ScTiCuAl3 (space group P-6m2), 2 + 2 superlattice; OFR2; V/N: 16.2 Å³ per atom
La2ZrTiSiGe (space group P222), 2 + 2 superlattice; BEEF-vdW (remark: doubtful: it includes the strain energy of another functional's geometry); E_f: -0.59 eV per atom
Mg2PdCu3 (space group R-3m); EAM (force field); V/N: 15.7 Å³ per atom
NaTbSe2 (space group R-3m); HSE; calculated electronic band gap: 1.10 eV
BaCaO4 (space group Cmme), 2 + 2 superlattice; HSE; calculated electronic band gap: 4.08 eV
La2AlFeO6 (space group R-3m), 2 + 2 superlattice; GGA-PBEsol; E_f: -2.95 eV per atom
MnSeS (space group P-3m1), 4 + 4 superlattice; r²SCAN+rVV10; mass density: 4.688 g cm⁻³; avg. NN distance rNN: 2.403 Å; a: 3.455 Å; length of lattice vector c: 22.74 Å; mean bond length at the S site for 3-fold coordination: 2.357 Å; mean bond length at the Se site for 3-fold coordination: 2.469 Å
CoSiGe (space group P4/mbm), 1 + 1 superlattice; r²SCAN; E_f: -0.06 eV per atom
Mg2LiY (space group P4/mmm), 3 + 3 superlattice; HSE; D(E) averaged from about 0.4 eV below to about 0.4 eV above EF: 0.581 states/eV per atom
Rb2Sn2AsBi (space group P3m1); HSE12s; strong optical absorption onset E_onset at 10 μm⁻¹: 1.596 eV; reflectance at 589 nm: 35.82 %; refractive index at a wavelength of 589 nm: 3.769; imaginary part of the refractive index at 589 nm: 0.864; refractive index at a wavelength of 193 nm: 0.652; imaginary part of the refractive index at 193 nm: 1.573
Y5C (space group R-3m); r²SCAN; E_f: -0.20 eV per atom
MnIrPt2 (space group P4/mmm); GGA-PBEsol (remark: not the ground state); net spin moment: 0.89 μ_B/atom